DFT results

We ran PBEsol on Zn-Ge co-doped wurtzite AlN with 25% Zn and 25% Ge on the cation sites (unstressed, disorder represented by a single Al24Zn12Ge12N48 quasirandom cell) (remark: not checked against measurements) and found that its lattice parameter a is 3.148 angstrom and its unit-cell parameter c is 5.105 angstrom.
When cation–anion codoped Pca2₁ ZrO2 (Sc on 12.5% of cation sites, F on 6.25% of anion sites) (unstressed, disorder represented by a single Zr28Sc4O60F4 quasirandom cell) is calculated with PBEsol (remark: not checked against measurements), the lattice parameter a is 5.249 angstrom, the unit-cell dimension along the b axis is 5.046 angstrom and the unit-cell parameter c is 5.079 angstrom.